Simulation summary

crystal & symmetry & method & result \\
\hline
Ru$_2$Ge$_3$ & Pbcn & r²SCAN shifted to the HSE06 gap & computed excess of the optical onset over the energy gap 0.63 eV; direct-transition absorption onset at α = 10 × 10⁴ cm⁻¹ 1.73 eV; direct absorption coefficient at 589 nm 51 per μm; limiting efficiency of a 0.5-micrometre-thick solar cell based on the direct absorption spectrum 16.4 % \\
Ag3NbCl8 & C222 & r²SCAN+rVV10 shifted to the HSE06 gap & computed excess of the optical onset over the energy gap 0.01 eV; direct-transition absorption onset at α = 10 × 10⁴ cm⁻¹ 2.13 eV; limiting efficiency of a 0.5-micrometre-thick solar cell based on the direct absorption spectrum 23.5 % \\